Calculated properties

lone Ir adatom on Ir(111) capped with one pseudomorphic Ru monolayer; r²SCAN+rVV10 (remark: the added element's arrangement is assumed); energy in the hcp hollow less that in the fcc hollow -0.259 eV
a single Cu adatom on Ru(0001) under 1.5% of biaxial compression; r²SCAN+rVV10 (remark: the program warned about an electronic state); energy in the hcp hollow less that in the fcc hollow -0.035 eV
single adatom of Mo on the Rh(111) substrate capped with one pseudomorphic Co layer; DFT-PBEsol (remark: the added element's arrangement is assumed); energy in the hcp hollow less that in the fcc hollow -0.427 eV